Computed values

crystal & case & functional & remark & result \\
\hline
indium gallium oxide (amorphous, 3 In per 1 Ga) & In atom (bonded to 6 O; 3.57 Å from the defect) at an O vacancy holding two H (charge 0; as two H on metals; the missing O was bonded to 2 In and 2 Ga; nearest metals Ga at 1.8 Å, In at 2.3 Å, Ga at 2.5 Å, In at 2.6 Å and Ga at 3.5 Å) & r²SCAN & not checked against measurements; a learned potential made the glass; with the core hole its sign may differ & In 1s XPS binding energy shift (initial-state approximation) referenced to the mean of all In sites in the defect-free film 0.31 eV; initial-state In 1s core-level binding energy shift relative to the same atom in the defect-free structure 0.01 eV \\
MoS$_{2}$ (molybdenum(IV) sulfide) & PKA on the S sublattice, 2H stacking, CN = 3 (Mo), 150-atom cell, 0 K, cell parameters from r2SCAN+rVV10, launched in the [-0.18 -0.82 1 0.12] direction, 50° off the nearest bond, miss distance 0.8 Å from the Mo atom 3.9 Å in front, one MD trajectory, 24.8 eV PKA & PBEsol on r2SCAN geometries & not checked against measurements & trajectory's peak potential energy above that of the defect-free crystal 19.27 eV \\